Calculated properties

| formula | space group | case | theory | remark | result |
|---|---|---|---|---|---|
| V_O + N near the interface of a-HfO2 on a-SiO2 | - | 2.7 Å into the amorphous HfO2 from interface 1 | HSE | one site in one model; the defect moves or rebonds away from this site | net spin polarization N↑ − N↓ in charge state +2 1 Bohr magnetons; distance from the N atom to its nearest bonded neighbor, O, in the +2 charge state 1.337 Å; q_IAO(N), charge state +2 -0.32 e; largest atomic Hirshfeld spin population, on N, charge state +2 0.55 Bohr magnetons |
| reaction AlH3(N(CH3)3)* → AlH3* + N(CH3)3* on Al/Ni-terminated NiAl(110) precovered with 3.0 (EtCp) per nm² | - | 1.64 nm² cell | rev-vdW-DF2 | this method missed its lab check on clean surfaces' barriers; the layer rearranges into a higher form than its reference, and a lower one may exist; only an estimate, as no saddle converged | activation barrier relative to the adsorbed reactant 0.65 eV |
| the gas-phase protolysis SiH3N(CH3)2 + CH3CH2OH → SiH2(N(CH3)2)(OCH2CH3) + H2 | - | - | transition-state theory with Eckart tunneling on r2SCAN-D4//ωB97X-D3(BJ) | the same calculation in ωB97M-V missed its lab check on rates | log10(k∞/cm³ molecule⁻¹ s⁻¹) at 100 °C -28.3; log10(k∞/cm³ molecule⁻¹ s⁻¹) at 200 °C -25.6; log10(k∞/cm³ molecule⁻¹ s⁻¹) at 300 °C -23.9; log10(k∞/cm³ molecule⁻¹ s⁻¹) at 400 °C -22.6 |
| monoclinic HfO2 | P21/c | Ba at the Hf position paired with an O monovacancy, on the O site with 3 Hf neighbours at a mean 2.08 Å, net spin 0 μB at charge +2 and 1 μB at charge +1 | DD-r2SCAN | one charge is never the lowest (negative U) | configuration-coordinate difference ΔQ between the q = +2 and q = +1 equilibrium geometries 5.37 amu^½ Å; largest atom displacement on changing charge state, +2/+1 0.81 Å |
| Er-doped tetragonal (P42/nmc) HfO2 with Er on 6.25% of cation sites and compensating vacancies on 1.56% of O sites | - | clamped to the polar phase's (111) plane at +2% biaxial strain, in its own lowest orientation, one quasi-random Hf30Er2O63 cell | LDA | the same calculation in r2SCAN+rVV10 missed its lab check; the tetragonal cell is distorted, and is tetragonal only on average | energy referenced to the polar Pca21 film 5.8 meV per formula unit |
| substitutional N on an O site near the amorphous HfO2/amorphous In2O3 interface | - | 0.6 Å into the amorphous In2O3 from interface 1 | r²SCAN | one site in one model; a metastable level in HSE06; the glass itself may hold the carrier; includes a wider rearrangement of the stack; the same calculation in HSE06 missed its lab check | +1/0 CTL referenced to the VBM of amorphous In2O3 0.96 eV |
| rutile TiO2 with 2 Al for Ti and 1 O vacancy in 8 formula units | - | lowest arrangement found, (110) film clamped to the lattice of MoO2, space group P1, the ideal rutile cell's axes a ≤ b | r2SCAN+rVV10 | not checked against measurements; the film keeps a shear from its dopants' order | lattice parameter a 4.717 Å; unit cell parameter b 4.718 Å; length of lattice vector c 2.781 Å |
| plasma-free ALD of copper onto Cu(111) with sequential [Cu(iPr-amd)]2 and then HCOOH exposures | - | doses: 10 Pa for 2 s then 100 Pa for 10 s, with 5 s purges, iPr-amd: N,N'-diisopropylacetamidinate | a mean-field microkinetic model on r2SCAN+rVV10//rev-vdW-DF2 (worse than guessing on published processes) | this model missed its lab check; the precursor already loosens a ligand as it lands; the model has no sink for the precursor's carbon, so any that stays limits growth; unlimited, CVD-like growth from an endless supply of gas, with solid C favoured | net areal density of Cu atoms added per cycle at 300 °C 110000 atoms/nm²; net areal density of Cu atoms added per cycle at 400 °C 200000 atoms/nm² |
| polar orthorhombic (Pca21) Hf0.5Zr0.5O2 with Mg on 3.12% of the cation sites and compensating vacancies on 1.56% of the O sites | - | (001) film at +1% biaxial strain, one quasi-random Zr16Hf15MgO63 cell, lowest unconstrained path found for polarization reversal in 32 formula units | HSE06 on r2SCAN+rVV10 geometries | not checked against measurements; the path passes a structure below both polar states; the saddle is unconfirmed | ferroelectric switching barrier 4.9 meV per formula unit |
| α-Al2O3(1-102) (initially bare) at a coverage of 8.2 HBr/nm² | - | removal of one surface atom as AlBr3(g), 1.22 nm² cell | RPBE//r2SCAN+rVV10 | not checked against measurements; a rebuilt layer, which a real surface needn't reach; an upper bound | energy of removal at the most favourable site found, using surface ligands where any are needed 0.65 eV |
| barium-doped HfO2, antipolar orthorhombic phase (Pbca), 6.25% of cation sites doped, 3.12% of oxygen sites vacant as compensation | - | clamped to the polar phase's (001) plane at 0% biaxial strain, in its own lowest orientation, one quasi-random Hf30Ba2O62 cell | r²SCAN | not checked against measurements | energy referenced to the polar Pca21 film -23.7 meV per formula unit |
| interstitial H in the near-interface region of the HfO2/GaN(0001) system | - | 4.6 Å into the amorphous HfO2 from interface 2, the N face, (000-1), of GaN against HfO2, bonded to 1 O at charge +1, bonded to 3 Hf at charge -1, Fermi level at the VBM of GaN, against H2 molecules | HISS | one site in one model; the H stays a proton, with its electrons on the stack's own atoms; not converged with the cell's size; not checked against measurements | formation energy of the defect with charge q = 0 1.28 eV |
| reaction NbCl5(g) + Si2Cl6(g) → Nb(SiCl3)Cl4(g) + SiCl4(g) | - | - | r2SCAN-D4//ωB97X-D3(BJ) | not checked against measurements | ΔrH(298 K) 18.5 kJ/mol |
| GaN capped with Si3N4 on its polar surfaces | - | N atom (bonded to 2 Si at 1.73 to 1.75 Å and 1 Ga at 1.94 Å; 0.0 Å from the defect's centre; 1.2 Å into the amorphous Si3N4 from the interface at the Ga face (0001) of GaN) at an N dangling bond (backed by two Si and one Ga) (charge -1; 1.2 Å into the amorphous Si3N4 from the interface at the Ga face (0001) of GaN) in a stack | r2SCAN ΔSCF on HSE06 geometries | atoms' shifts narrowly missed their lab check; one small model of the interface; includes this model's interface dipole | ΔBE(N 1s) vs. the interior average of defect-free GaN -1.00 eV |
| diamond cubic Si | Fd-3m | substitutional Ge paired with substitutional S, charge +1, spin 1/2, about C3v symmetry, nucleus: Si with 4 Si at 2.35 to 2.36 Å, 3.87 Å from the atom with the most spin, mean of 6 alike | DD-PBE0 on HSE06 geometries | - | net unpaired spin inside the atomic Voronoi polyhedron 0.007 electrons |
| (CH3)3CNH2 adsorbed on Ru(0001) precovered with hexafluoroacetylacetonate at 1.3 per nm² | - | 1.59 nm² cell, hfac: hexafluoroacetylacetonate | optB88-vdW//rev-vdW-DF2 | the same calculation in rev-vdW-DF2 missed its lab check on clean surfaces | energy of adsorption (negative = exothermic) -2.16 eV |